Simulation summary

At the r2SCAN level, La₅AuGa₄Al₁₅ intermetallic in I4mm shows an average Bader charge of La of 1.37 e, an average Bader charge of Au of -3.05 e, an average Bader charge of Ga of -1.99 e and an average Bader charge of Al of 0.28 e. At the r2SCAN level, GdNb₂O₆ (gadolinium niobium oxide) in P1̄ shows an average Bader charge of Gd of 2.24 e, an average Bader charge of Nb of 2.65 e and an average Bader charge of O of -1.26 e. At the r2SCAN+rVV10 level, La₄SnBi₂ intermetallic in I4̄2d shows an average Bader charge of La of 1.30 e, an average Bader charge of Sn of -1.89 e and an average Bader charge of Bi of -1.66 e. At the r2SCAN level, Sc₃Zr₂TaN₆ (scandium zirconium tantalum nitride) in C2/m shows an average Bader charge of Sc of 1.79 e, an average Bader charge of Zr of 2.05 e, an average Bader charge of Ta of 2.11 e and an average Bader charge of N of -1.93 e. According to r2SCAN, Nb₃V₄Sn₂ intermetallic in P3̄m1 has an average Bader charge of Nb of 0.07 e, an average Bader charge of V of 0.40 e and an average Bader charge of Sn of -0.92 e. At the r2SCAN level, L10 AgAu in P4/mmm shows an average Bader charge of Ag of 0.22 e and an average Bader charge of Au of -0.22 e. At the r2SCAN+U+rVV10 level, TlSrTiBr6 in Cc shows an average Bader charge of Tl of 0.72 e, an average Bader charge of Sr of 1.62 e, an average Bader charge of Ti of 1.80 e and an average Bader charge of Br of -0.69 e. According to r2SCAN, Sr3Pt8Ga in R3m has an average Bader charge of Sr of 1.39 e, an average Bader charge of Pt of -0.58 e and an average Bader charge of Ga of 0.48 e. At the r2SCAN level, Ca₄Mn₃RuSi₄ (calcium manganese ruthenium silicide) in P4̄m2 shows an average Bader charge of Ca of 1.34 e, an average Bader charge of Mn of 0.37 e, an average Bader charge of Ru of -1.04 e and an average Bader charge of Si of -1.36 e. According to r2SCAN, Ca₃Cu₂Ga₇ intermetallic in R3̄m has an average Bader charge of Ca of 1.32 e, an average Bader charge of Cu of -0.38 e and an average Bader charge of Ga of -0.46 e. According to r2SCAN, Mg2ZrIr in F-43m has an average Bader charge of Mg of 1.49 e, an average Bader charge of Zr of 1.15 e and an average Bader charge of Ir of -4.13 e. At the r2SCAN+rVV10 level, C₆H₄N₂O₇ in P2₁ shows an average Bader charge of C of 0.50 e, an average Bader charge of H of 0.53 e, an average Bader charge of O of -0.80 e and an average Bader charge of N of 0.26 e.